Formula; Space group; Functional; Computed bandgap [eV]
yttrium boride YB; #123; r2SCAN; 0.00